Simulation summary

compound, space group, case, functional, remark, result
CuNbMg14, "P-6m2, hexagonal", "neutral Mg vacancy (next to 2 Cu and 10 Mg), 48-atom host supercell, chemical potentials taken from the elemental phases", r2SCAN meta-GGA, -, E_form 0.8 eV
La3PAs2, "Immm, orthorhombic", "(001) slab, film 12.9 angstroms in thickness", HSEsol, doubtful: the gap is so narrow that the bands may be crossed or inverted, computed smallest valence-to-conduction band gap at the same k-point 0.485 eV
Sn2Pd2La, "C2/m, monoclinic", -, rev-vdW-DF2, -, DOS within ~0.2 eV of EF 0.545 states/eV per atom
Al2Cu4HfSr, "P-6m2, hexagonal", "neutral Sr vacancy, 32-atom supercell", DFT (PBEsol), -, DOS within ~0.4 eV of EF 0.473 states/eV per atom
Al2In6As7Sb, "P3m1, trigonal", -, PET-OMat-S (machine-learned potential), -, formation energy from the elements -0.2 eV per atom
RhZn2Al6, P31m, "neutral Al vacancy (4-fold site), 27-atom cell", DFT (PBEsol), -, DOS within ~0.4 eV of EF 0.398 states/eV per atom
Al4RhIr3, "I4/mmm, tetragonal", "(100) slab, film 10.6 angstroms in thickness", HSE12, doubtful, DOS within ~0.2 eV of EF 0.219 states/eV per atom
Rh5Cr3, "Amm2, orthorhombic", -, DFT (PBEsol), doubtful, cell volume per atom 13 Å³/atom
InGeO3, "P-31m, trigonal", "(10-10) slab, film 18.5 angstroms in thickness", DFT-LDA, doubtful: it includes the strain energy of another functional's geometry, surface energy 1.3 J/m²
GaTi2N, "P6_3/mmc, hexagonal", "In dopant on a Ti site, 2.78% In doping", HISS, -, DOS within ~0.4 eV of EF 0.292 states/eV per atom
alpha-quartz SiO2, P3221, "Sb substituting for Si, 16.7% Sb", DFT-LDA, -, total magnetization of the cell 1 Bohr magnetons; largest local magnetic moment (spin contribution) 0.189 Bohr magnetons
Ru2TaTi, "Cmmm, orthorhombic", -, AM05, -, DOS within ~0.4 eV of EF 1.048 states/eV per atom
PtFeMnTi, "F-43m, cubic", "neutral Mn vacancy, 32-atom host supercell, chemical potentials taken from the elemental phases", DFT (PBEsol), -, E_form 1.7 eV
Ti6Cr2C3N5, P1, "neutral C vacancy (site 2 of 3), 32-atom cell", DFT (PBEsol), -, DOS within ~0.4 eV of EF 0.429 states/eV per atom; electron spin polarization in an energy window around EF -0.08 %; total magnetization of the cell 5.345 Bohr magnetons; largest local magnetic moment (spin contribution) 1.755 Bohr magnetons
InK3Br4, "I4/mmm, tetragonal", -, r2SCAN+rVV10, -, cell volume per atom 35 Å³/atom
BiMg8, "I4/mmm, tetragonal", "(100) slab, film 9.7 angstroms in thickness", r2SCAN+D3(BJ), -, work function 3.6 eV
Mn2LaBaS5, "P4/mmm, tetragonal", "neutral S vacancy (site 1 of 2), 36-atom supercell", HSE06 hybrid DFT, not the ground state, DOS within ~0.4 eV of EF 0.027 states/eV per atom; electron spin polarization in an energy window around EF 99.56 %; total magnetization of the cell 38 Bohr magnetons; largest local magnetic moment (spin contribution) 4.405 Bohr magnetons
TiTe4, "P4/mcc, tetragonal", -, mBEEF, doubtful: it includes the strain energy of another functional's geometry, formation energy from the elements -0.5 eV per atom
Ag2Zn3Ga2, C2/m, -, r2SCAN meta-GGA, -, DOS within ~0.2 eV of EF 0.276 states/eV per atom
ULi3O4, "I4/mmm, tetragonal", "(100) slab, film 6.7 angstroms in thickness", PBEsol+U, -, largest local magnetic moment (spin contribution) 0.835 Bohr magnetons
ordered Sr0.5Ca0.5Te2, "P4/nbm, tetragonal", "neutral Ca vacancy, 24-atom host supercell, chemical potentials taken from the elemental phases", r2SCAN meta-GGA, -, E_form 4.4 eV
andalusite (Al2SiO5), -, "Li dopant on a Si site, 1-in-4 replacement", MACE-MPA-0 (machine-learned potential), -, substitutional energy 9.5 eV
Hf3C2, "R-3m, rhombohedral", "(11-20) slab, film 8.2 angstroms in thickness", HISS, -, DOS within ~0.2 eV of EF 0.398 states/eV per atom
LaIr2Al3, Cmcm, "neutral Al-on-Ir antisite, 24-atom cell, from the pure elements", HSE06 hybrid DFT, doubtful: it includes the strain energy of another functional's geometry, E_form 1.6 eV